DFT results

Within PBE0, Ag(Li) (site 5 of 6) in triclinic KNaLi6Pb2O8 in P1 (1-in-12 replacement) (remark: doubtful) is found to have a calculated widest gap near the Fermi level of 2.936 eV. The (001) surface plane of orthorhombic Li2HOI in Pnma (13.0 Å thick film) was studied in r²SCAN, where its calculated smallest direct gap equals 4.398 eV. orthorhombic Ti2Cu12AlNi in Fmm2 was studied in GGA-PBEsol, where its formation energy equals -0.06 eV per atom. V(Te)^0 in hexagonal zinc telluride in P6_3mc (36-site supercell, μ_Te at the Te-rich limit) was studied in GGA-PBE (remark: doubtful: it includes the strain energy of another functional's geometry), where its formation energy equals 2.67 eV. N(i)^0 in orthorhombic HfZr3CN3 in Amm2 (32 atoms/cell) was studied in GGA-PBEsol, where its largest shift of a host atom equals 0.210 Å. Within r2SCANh, spinel cadmium aluminate in Fd-3m is found to have a calculated widest gap near the Fermi level of 4.090 eV and a calculated gap between filled and empty levels of 4.090 eV. Within LDA, Mo(i)^0 in rhombohedral molybdenum diselenide (36-site supercell, μ_Se at the Se-rich limit) (remark: doubtful: it includes the strain energy of another functional's geometry) is found to have a formation energy of 5.33 eV. Within r²SCAN, the (001) surface plane of B20 RhSn (7.7 Å thick film) is found to have a surface energy of 1.07 J/m². A film with its surfaces parallel to the (110) planes of IrCoAl2 (thickness ≈ 8 Å) was studied in r²SCAN, where its work function equals 5.02 eV. Within r2SCAN+rVV10, Cu3TaSeS3 in R3m (remark: doubtful: it includes the strain energy of another functional's geometry) is found to have an energy of mixing from Cu3TaSe4 and Cu3TaS4 in the P-43m structure of -2.753 meV/atom. Within GGA-PBEsol, monoclinic PbSi2Ge3 in Cm is found to have a density of states within about 0.4 eV of the Fermi level of 0.104 states/eV per atom. Within HSE06@PBE, the (010) surface plane of monoclinic Cd4SSe3 in Cm (4.3 Å thick film) is found to have a calculated smallest direct gap of 2.975 eV. Within HSE06@PBE, the (101) surface plane of tetragonal Bi2O2Se (bismuth oxyselenide) in I4/mmm (7.5 Å thick film) is found to have a calculated band gap of 2.49 eV. As substituting for O (site 3 of 3) in Na14Mn2O9 in P-3 (1 in 9) was studied in r²SCAN (remark: doubtful: it includes the strain energy of another functional's geometry), where its substitution energy equals 4.60 eV. Within GGA-PBEsol, the (001) surface plane of FeB-type titanium monosilicide in Pnma (9.9 Å thick film) is found to have a density of states within about 0.2 eV of the Fermi level of 0.852 states/eV per atom. Ga(Si) (next to 1 C) in trigonal Si3CGe2 in P3m1 (1-in-12 replacement) was studied in GFN1-xTB (tight binding), where its density of states within about 0.4 eV of the Fermi level equals 0.159 states/eV per atom. rutile-type PdF2 in P42/mnm was studied in GGA-PBEsol, where its lattice constant a equals 4.828 Å, its lattice constant c equals 3.465 Å, its density equals 5.939 g/cm³, its mean distance to the nearest neighbour equals 2.088 Å and its shortest distance between two atoms equals 2.088 Å. In the lab, it shows a = 4.931, c = 3.367 Å (rutile) and a density of 5.76 g/cm³ (tetragonal, 298 K). A 2D sheet of orthorhombic SnGeSeTe in Pmc2_1 (4L) was studied in rev-vdW-DF2 (remark: doubtful), where its electron affinity equals 3.77 eV. orthorhombic ZrGeSi in F222 was studied in GGA-PBEsol, where its lattice constant a equals 5.132 Å, its lattice constant b equals 8.747 Å, its lattice constant c equals 9.042 Å, its density equals 6.283 g/cm³, its mean distance to the nearest neighbour equals 2.683 Å and its mean distance from Zr to its 10 nearest neighbours equals 2.852 Å. Within PET-OMAD-S (machine-learned potential), the (010) surface of GeSi2C2Sn in Cm (6.9 Å film) is found to have a surface energy of 1.38 J/m². rock-salt SnTe in Fm-3m was studied in vdW-DF, where its longitudinal speed of sound in a polycrystal equals 3.451 km/s, its transverse speed of sound in a polycrystal equals 2.069 km/s and its elastic Debye temperature equals 206.6 K. In the lab, it shows a longitudinal speed of sound of 3005 m/s, a transverse speed of sound of 1838 m/s and a Debye temperature of 139 K (high-temperature constant value). Within r²SCAN, tetragonal CsAuO in I4/mmm is found to have a calculated widest gap near the Fermi level of 1.637 eV and a calculated gap between filled and empty levels of 1.637 eV. Within GGA-PBE, the (001) surface of Al2Si2O7 in C2/c (13.2 Å film) is found to have an ionization energy of 6.53 eV. trigonal GaAl3N3P in P3m1 was studied in MACE-MPA-0 (machine-learned potential), where its elastic constant C44 equals 66.32 GPa, its Poisson's ratio (Hill average) equals 0.285, its Vickers hardness (empirical estimate) equals 10.72 GPa, its longitudinal speed of sound in a polycrystal equals 8.058 km/s, its transverse speed of sound in a polycrystal equals 4.415 km/s and its elastic Debye temperature equals 627.3 K. LaSbTe in P4/nmm was studied in revTPSS (remark: doubtful), where its density of states within about 0.4 eV of the Fermi level equals 0.206 states/eV per atom. P(B) in hexagonal LuOs3B2 in P6/mmm (1-in-12 replacement) was studied in GGA-PBEsol, where its density of states within about 0.4 eV of the Fermi level equals 0.542 states/eV per atom. The (100) surface plane of tetragonal AlB2N3 in I-4m2 (6.8 Å thick film) was studied in PBEsol+D3, where its electron affinity equals 4.01 eV. monoclinic Bi4Sb4S6Te5Se in Pm was studied in MACE-MPA-0+D3(BJ) (machine-learned potential), where its shear modulus (Hill average) equals 17.11 GPa, its Young's modulus (Hill average) equals 44.22 GPa, its highest zone-centre vibration of the computed cell equals 259.7 cm⁻¹, its energy of mixing from Bi2Sb2S3Te3 and Bi2Sb2S3Se3 in the R3m structure equals -1.280 meV/atom and its Poisson's ratio (Hill average) equals 0.292. Within PBE+D3(BJ), Ta(i)^0 in orthorhombic Ta2WMoS8 in Pmm2 (24 atoms/cell) is found to have a density of states within about 0.4 eV of the Fermi level of 0.229 states/eV per atom. Within SevenNet-l3i5 (machine-learned potential), a neutral Cu interstitial in SrCeO3 in P3m1 (under -1.5% of biaxial strain in the (0001) plane (on the ordered crystal's own axes), 45-atom cell, from the pure elements) is found to have a formation energy of 2.16 eV. The (100) surface of Co2NiSi6 in I4/mmm (7.5 Å film) was studied in r²SCAN, where its work function equals 5.12 eV. Within GGA-PBEsol, the (010) surface plane of orthorhombic Ti3MoCN in Imm2 (4.2 Å thick film) is found to have a calculated band gap of 0.00 eV.